First-principles data

HSE06 at r2SCAN's lattice predicts that a Cu<sub>Ga</sub>-N<sub>As</sub> pair in zinc-blende gallium(III) arsenide in F-43m (-2 charge state, C_3v configuration) has a mean distance from N to 3 Ga neighbours (for the defect's N, 64-site cell, one k-point) of 1.983 Å.